Simulation summary

Calculations on a perovskite-type SrTiO3/BaTiO3 superlattice with (110) interfaces (repeating sequence of 3 then 1 cation planes, unstressed cell) with r2SCAN+rVV10 (remark: not checked against measurements) yield an energy relative to 0.75 perovskite SrTiO3 + 0.25 perovskite BaTiO3 of 19.0 meV per formula unit.